{"compound": "CaY2HfAs4", "space_group": "P2/m", "system": "V_As⁰ (next to 2 Ca, 1 Hf and 3 Y), supercell size: 32 atoms, reference: pure elements", "method": "PBEsol", "formation enthalpy [eV]": 2.64}
{"compound": "Y3As2Bi", "space_group": "P-3m1", "system": "(10-10) surface, 3.6 Å thick film", "method": "WC", "density of states within about 0.2 eV of the Fermi energy [states/eV per atom]": 0.205}
{"compound": "CdHg2SeTe2", "space_group": "Cmc21", "system": "(100) surface, 20.2 Å thick film", "method": "HISS+SOC", "remark": "doubtful: it includes the strain energy of another functional's geometry", "surface formation energy [J/m^2]": 0.14}
{"compound": "MgCd4S3TeSe", "space_group": "Pm", "method": "PET-OMAD-S (machine-learned potential)", "enthalpy of formation [eV atom⁻¹]": -0.66}